Calculated properties

compound	symmetry	system	method	remark	result
Ti2CrRh	P4/mmm	-	r2SCAN	-	density of states within about 0.2 eV of the Fermi level 0.770 states/eV per atom; mean Fermi velocity 3.282 10⁵ m/s
tetragonal Zr2Si(100) slab	I4/mmm, no. 139	3.9 Å slab	r2SCAN	-	work function 3.5 eV
Zr4Ta4Rh	I4/mmm	-	r2SCAN-L	-	density of states within about 0.4 eV of the Fermi level 1.278 states/eV per atom
rhombohedral CsRb2Ag3BiSb	R3m, no. 160	-	SCAN+rVV10	-	mean electron effective mass 0.30 m_e
NiPt2Ag5	Cmmm	-	r2SCAN	-	density 12.88 g/cm³; mean distance to the nearest neighbour 2.735 Å; lattice constant a 7.817 Å; lattice constant b 8.283 Å; lattice constant c 3.935 Å; mean distance from Pt to its 12 nearest neighbours 2.830 Å
tetragonal Y8Ge5Sn	I-4, no. 82	neutral Ge vacancy defect (site 1 of 2), 28-atom supercell	HSE06	-	density of states within about 0.4 eV of the Fermi level 0.484 states/eV per atom
K2PuCl6	C2/m	-	r2SCAN	doubtful: the cells may be in different spin or electronic states, so their differences needn't come from the stated change	largest spin moment on one atom 4.332 μB
tetragonal BaIrGe	P4/nmm, no. 129	-	PBEsol	-	volume 27 Å³/atom
monoclinic RhAu2Bi4	C2/m, no. 12	neutral Au-on-Rh antisite, 28-atom supercell, referenced to the pure elements	HSE06	doubtful: it includes the strain energy of another functional's geometry	formation energy 0.9 eV
monoclinic ScO2	C2/m, no. 12	Lu substitutional on Sc, sublattice concentration 1/8	r2SCAN	-	substitution energy 0.0 eV
tetragonal Mn3Co4Pt	P-4m2, no. 115	Ru substitutional on Co (site 2 of 3), sublattice concentration 1/16	r2SCAN	doubtful: the cells may be in different spin or electronic states, so their differences needn't come from the stated change	substitution energy 0.6 eV
tetragonal ScTi2Ga4	I4/mmm, no. 139	-	MS-PBEl	-	density of states within about 0.4 eV of the Fermi level 0.757 states/eV per atom
tetragonal FrAuI2Cl(100) slab	I4/mmm, no. 139	8.1 Å slab	HSE06	-	theoretical band gap 2.0 eV
triclinic Nb3W2Mo3	P-1, no. 2	-	r2SCAN	-	volume 16 Å³/atom
tetragonal Cd2SPo	I-42d, no. 122	-	r2SCAN	-	mean electron effective mass 0.05 m_e
hexagonal MgZnSSe(10-10) slab	P63mc, no. 186	6.9 Å slab	AM05	-	ionization energy 5.9 eV
tetragonal CeTiGe(100) slab	P4/nmm, no. 129	4.0 Å slab	r2SCAN	doubtful: the cell isn't fully relaxed	surface energy 1.3 J/m2
HfPtAl	P-62c	neutral Pt vacancy (10-fold site), 36-atom cell	rMS-RPBEl	-	density of states within about 0.4 eV of the Fermi level 0.435 states/eV per atom
tetragonal Pd12Au3Bi	P4/mmm, no. 123	-	TM	-	density of states within about 0.4 eV of the Fermi level 1.102 states/eV per atom
hexagonal SrNiO3	P63/mmc	-	TASK	-	mean electron effective mass 1.61 m_e
ZnBr2	-	neutral Zn-on-Br antisite in a sheet, 36-atom supercell	r2SCAN+D3(BJ)-ATM	-	net spin moment of the cell 1 μB; largest spin moment on one atom 0.125 μB
tetragonal LaScIn(100) slab	P4/nmm, no. 129	9.4 Å slab	HSE06	-	work function 2.9 eV
monoclinic BaCa2Mg9	C2/m, no. 12	Cu substitutional on Mg (site 2 of 3), sublattice concentration 1/27	PBEsol	-	substitution energy 0.4 eV
tetragonal Mo5Cr4	I4/mmm, no. 139	neutral Mo vacancy defect (8-fold site), 27-atom host supercell, Cr-rich regime	SevenNet-l3i5 (machine-learned potential)	-	formation energy 2.1 eV